First-principles data

Q: What does r²SCAN give for H_i near the a-Al$_2$O$_3$/a-SiO$_2$ interface (1.5 Å inside a-SiO$_2$ from interface 2, coordinated by 1 O (q = +1) or 1 Al (q = -1), E$_F$ = E$_V$ of a-Al$_2$O$_3$, H$_2$ molecule reference) (remark: one site in one model; the H stays a proton, with its electrons on the stack's own atoms; not checked against measurements)?
A: The E$_{form}$(q = 0) is 1.99 eV.

Q: What does r²SCAN+rVV10 on rescaled r²SCAN geometries give for the point defect F$_{\mathrm{i}}$ in tungsten (W) (Pm-3n) (p(HF) = p(H$_2$) = 1 bar, assuming no compound formation) (remark: not checked against measurements)?
A: The log10 of the equilibrium concentration of dissolved F in atoms per host atom at 100 °C is -68.4, the log10 of the equilibrium concentration of dissolved F in atoms per host atom at 400 °C is -40.0 and the log10 of the equilibrium concentration of dissolved F in atoms per host atom at 800 °C is -26.8.

Q: What does HSE06 give for chlorine interstitial (Cl_i) in amorphous In-Ga oxide with In:Ga = 1:5 (Fermi energy at E$_C$, chemical potential set by ½Cl$_2$) (remark: a learned potential made the glass; not checked against measurements)?
A: The site-to-site standard deviation of the formation energy in charge state -1 is 0.39 eV.

Q: What does HSE06 on r²SCAN geometries give for Tl_B at the (111) intrinsic stacking fault in boron nitride (BN) (F-43m) (charge state 0) (remark: not checked against measurements)?
A: The segregation energy at the site closest to the fault plane (negative = bound) is -0.535 eV.

Task: estimate the ωB97X-D3(BJ) result for gaseous Zr(NEt2)4⁻ (doublet, anion of: tetrakis(diethylamido)zirconium) (remark: more diffuse functions might bind the anion more; the ion is at best metastable).
Answer: shortest centre–ligand Zr–N bond distance 2.141 Å, longest center-to-ligand Zr–N distance 2.149 Å, minimum N-Zr-N angle 101 degrees and largest nitrogen–zirconium–nitrogen bond angle 118 degrees

Task: estimate the ωB97M-V/SMD//B3LYP-D4 result for the second intermediate in the aqueous cleavage of the Si-Si bond of SiH2(OH)-SiH2BH3⁻ (a cluster model of boron-doped silicon) by OH⁻ (3 further explicit waters, etchant at 1 mol/L, associative path; at this point: with the bond broken and a new group on the center) (remark: continuum solvation is poor at so high a charge).
Answer: central Si atomic charge (IAO) 1.36 e and q$_{IAO}$(leaving Si) -0.26 e

Task: estimate the RPBE//rev-vdW-DF2 result for the elementary step AlH$_2$Cl* + * → AlH$_2$* + Cl* on RuAl(100) with Al termination.
Answer: activation energy from the adsorbed reactant 0.56 eV and transition-state level on the energy profile, with the gas-phase reactant as zero -1.38 eV

Q: What does r²SCAN+rVV10//rev-vdW-DF2 give for Hf(HBr)(NH)Br on Hf/N-terminated HfN(100) (remark: the same calculation in rev-vdW-DF2 missed its lab check; the program warned about an electronic state)?
A: The ΔE$_{form}$ (ref. Hf(s), HBr(g), NH$_3$(g), H$_2$(g)) is -4.24 eV.

Task: estimate the PBE0-D3(BJ)/SMD//B3LYP-D4 result for Al–O bond cleavage in Al(OH)$_2$(H$_2$O)-OAl(OH)$_2$(H$_2$O) (a cluster model of Al$_2$O$_3$) by H$_3$PO$_4$ in aqueous solution (microsolvated by 3 extra waters, 1 mol/L etchant, metal binds the entering ligand first) (remark: this method missed its lab check; the metal has fewer neighbors than in many solids, so may react far more easily than its film; the metal may hold too few waters; ωB97M-V's barriers on metals are below measured ones; forms with a further bridge, which can be much lower, were left out).
Answer: Δ‡G at 25 °C (greatest increase from the reactants or any preceding local minimum) 46.3 kJ mol⁻¹ and log10 of the Eyring rate constant per bond (s⁻¹) at 25 °C and 1 M etchant 4.7

Q: What does r²SCAN give for the point defect Mg$_{\mathrm{In}}$ in indium gallium zinc oxide (ZnInGaO$_4$) (R3m)?
A: The Mg–O nearest-neighbour bond length for charge +1 is 2.00 Å, the distance of the Mg atom from the lattice site, charge +1 is 0.25 Å, the Mg–O nearest-neighbour bond length for charge 0 is 2.11 Å, the distance of the Mg atom from the lattice site, charge 0 is 0.04 Å, the Mg–O nearest-neighbour bond length for charge -1 is 2.14 Å and the distance of the Mg atom from the lattice site, charge -1 is 0.00 Å.

Q: What does r²SCAN molecular dynamics give for a recoiling O atom in Si2N2O (sinoite structure, axes c < b < a, bonded to 2 Si, 200-atom cell at 0 K, kicked along [0.31 -1 -0.4], 80° from pointing at a bonded neighbour, on a line that passes 0.8 Å from the N atom 4.1 Å ahead) (remark: not checked against measurements)?
A: The stored defect energy after relaxation (13.1 eV PKA) is 7.38 eV and the stored defect energy after relaxation (14.3 eV PKA) is 7.39 eV.

Task: estimate the HSE06 on r²SCAN geometries result for an O atom (bonded to 2 In and 2 Zn; 2.85 Å from the defect) at an O vacancy holding one H (charge -1; as H on metal; the missing O was bonded to 3 In and 1 Zn; nearest metals In at 1.7 Å, In at 2.3 Å, In at 2.5 Å, In at 2.5 Å and Zn at 3.5 Å) in amorphous In-Zn mixed oxide with a molar In-to-Zn ratio of 1:1 (remark: such values missed their lab check; a learned potential made the glass; it may ionize in a larger cell; metals trap two of the electrons, and in HSE06 such forms are almost never as stable as charge +1).
Answer: ¹⁷O C_Q -1.64 MHz